First-principles data

hafnium mononitride (HfN) (Fm-3m), Br interstitial (Br<sub>i</sub>), kick-out configuration with Br on the N site, in equilibrium with 1 bar HBr and 1 bar H<sub>2</sub>, provided no compound precipitates by r2SCAN (remark: not checked against measurements; the small cell strains the interstitial, raising its energy) -> log₁₀ c<sub>eq</sub> (dissolved Br atoms per host atom, T = 100 °C) -148.5, log₁₀ c<sub>eq</sub> (dissolved Br atoms per host atom, T = 400 °C) -84.6, log₁₀ c<sub>eq</sub> (dissolved Br atoms per host atom, T = 800 °C) -54.9
TaN (P-6m2), interstitial Br, Br takes a site of N and pushes that atom out, under 1 bar each of HBr and H2, if no compound forms by r2SCAN+rVV10 on rescaled r2SCAN geometries (remark: not checked against measurements; the small cell strains the interstitial, raising its energy) -> log₁₀ c<sub>eq</sub> (dissolved Br atoms per host atom, T = 100 °C) -171.0, log₁₀ c<sub>eq</sub> (dissolved Br atoms per host atom, T = 400 °C) -97.2, log₁₀ c<sub>eq</sub> (dissolved Br atoms per host atom, T = 800 °C) -62.9
nickel (Ni) (Fm-3m), Br interstitial (Br<sub>i</sub>), ferromagnetic, p(Br<sub>2</sub>) = 1 bar, assuming no compound formation by r2SCAN on rescaled RPBE geometries (remark: not checked against measurements; the small cell strains the interstitial, raising its energy; this functional tends to overestimate metals' moments) -> log₁₀ c<sub>eq</sub> (dissolved Br atoms per host atom, T = 100 °C) -97.6, log₁₀ c<sub>eq</sub> (dissolved Br atoms per host atom, T = 400 °C) -55.9, log₁₀ c<sub>eq</sub> (dissolved Br atoms per host atom, T = 800 °C) -36.6